Computed values

Calculations on a surface Ga atom (bonded to 3 N and Cl; 2.1 Å below the surface's top heavy atom; one of 12 alike) of GaN(0001) with 0.75 Cl per top-layer Ga atom with r2SCAN+rVV10 (remark: the slab has an unscreened polarization field) yield a shortest Ga–N bond length of 1.94 Å, a largest bonded Ga–N distance of 1.96 Å and a d_Ga-Cl of 2.29 Å.